Simulation summary

Task: estimate the GGA-PBEsol result for MnFe2Pd4Ni5 (Pmm2).
Answer: longest Ni bond length in the first coordination shell 2.687 Å

Q: What does GGA-PBEsol give for Ag<sub>2</sub>NiSn (Pmm2, #25)?
A: The longest Ni bond length in the first coordination shell is 3.019 Å.

Task: estimate the GGA-PBE result for ordered NiGe<sub>0.25</sub>Si<sub>0.75</sub> (Pm, #6) (+1.2% biaxial strain parallel to (010)).
Answer: longest Ni bond length in the first coordination shell 2.821 Å and out-of-plane strain normal to (010) -1.869 %

Task: estimate the GGA-PBE result for MnP-type NiSi (Pnma).
Answer: longest Ni bond length in the first coordination shell 2.702 Å

Q: What does GGA-PBEsol give for VPtNi (Pmmm)?
A: The longest Ni bond length in the first coordination shell is 2.766 Å.

Q: What does GGA-PBEsol give for MnFe2Ni3 (Pmmm) (-3.6% biaxial strain in the (100) plane)?
A: The longest Ni bond length in the first coordination shell is 2.515 Å and the out-of-plane strain normal to (100) is 2.381 %.

Task: estimate the GGA-PBEsol result for ordered NiSi<sub>0.125</sub>Ge<sub>0.875</sub> (Pm, #6) (+0.8% biaxial strain parallel to (001)).
Answer: longest Ni bond length in the first coordination shell 2.871 Å and out-of-plane strain normal to (001) -0.860 %

Task: estimate the GGA-PBE result for Hf<sub>2</sub>CoNi<sub>2</sub>Si<sub>4</sub> (Imm2, #44).
Answer: longest Ni bond length in the first coordination shell 2.788 Å